Formula, Symmetry, Case, Functional, Remark, Result, experiment
MgAgAs-type TiPtGe, -, uniaxial strain ∥ [001]: +1%, WC, -, lowest optical phonon at the zone centre (negative if imaginary) 190.8 cm⁻¹, -
GeHf2SiSb2, "P-4m2, no. 115", -, r2SCAN+D3(BJ), -, volume 20 Å³ per atom, -
NbCr2C2, "R-3m, no. 166", -, MACE-MPA-0 (machine-learned potential), without LO-TO splitting, top optical phonon 622 cm⁻¹, -
rhombohedral LaFeO3, -, +2.4% (0001) biaxial strain, r2SCAN+rVV10, -, net moment 1.0 μB per atom, "unstrained LaFeO3 (orthorhombic perovskite, Pnma): saturation moment per atom 0.0088 μB (single crystal, in a saturating field, weak ferromagnetic moment of canted antiferromagnet)"
L12 Mn3Ge, "Pm-3m, no. 221", -1% (001) biaxial strain, HSEsol, -, calculated band gap 0.0 eV, "unstrained Mn3Ge (phase not stated): band gap 0 eV (a metal, no gap)"
Zr5VC6, P-3m1, -, PBEsol+DMFT, -, largest lasting moment of a d shell in the paramagnet 0.212 μB; largest instantaneous moment of a d shell 1.743 μB; mass enhancement of the quasiparticles 1.101, -
TaFeNiGa, "I-4m2, no. 119", -, MS-PBEl, -, net moment 0.5 μB per atom, -
CaMgS2, R-3m, -, PET-OMAD-S (machine-learned potential), -, volume 20 Å³ per atom, -